Computed values

According to r2SCAN, an O atom (bonded to 4 In; 3.96 Å from the defect) at interstitial H (charge +1; as a hydroxyl; nearest metals In at 2.6 Å, In at 2.6 Å, In at 2.7 Å, In at 3.1 Å and In at 3.3 Å) in amorphous In2O3 (a-In2O3) (remark: not checked against measurements; a learned potential made the glass; without the cell's charged background, about 0.2 eV higher per unit of positive charge; with the core hole its sign may differ) has an initial-state O 1s core-level binding energy shift relative to the O average in the defect-free film of -0.22 eV and an initial-state oxygen 1s core-electron binding energy minus that of the same atom without the defect of -0.18 eV.
At the harmonic transition-state theory on r²SCAN+rVV10//rev-vdW-DF2 level, dissociation of adsorbed Mo(C6H6) into Mo* and C6H6* on Mo(110) (remark: the same calculation in rev-vdW-DF2 missed its lab check on barriers) shows a log10(k_1/s⁻¹), forward step, T = 200 °C of 8.1, a log10(k_1/s⁻¹), forward step, T = 300 °C of 9.0, a log10(k_1/s⁻¹), forward step, T = 400 °C of 9.6 and a 300 °C reverse rate constant per site at unit coverages, log10(k/s⁻¹) of 8.9.
At the transition-state theory on rev-vdW-DF2//r²SCAN+rVV10 level, WCl5 adsorbed on Co(0001) (clean surface) (0.84 nm² cell) (remark: this method missed its lab check on desorption; its electronic state is in doubt) shows a k_B T² d ln k_des/dT for molecular desorption at 250 °C of 3.67 eV, a log10 of the rate constant for non-dissociative desorption in s⁻¹ at 150 °C of -25.7, a log10 of the rate constant for non-dissociative desorption in s⁻¹ at 250 °C of -17.3, a log10 of the rate constant for non-dissociative desorption in s⁻¹ at 350 °C of -11.7 and a log10 of the rate constant for non-dissociative desorption in s⁻¹ at 450 °C of -7.6.
According to RPBE on PBEsol geometries, the 1/2⟨110⟩ 60° dislocation in Rh in Fm-3m (Burgers vector 1/2⟨110⟩, line along ⟨110⟩, glide plane (111), dipole array with cores 24 Å apart) (remark: not checked against measurements) has an E_core + E_el per unit length of dislocation of 1.287 eV/Å.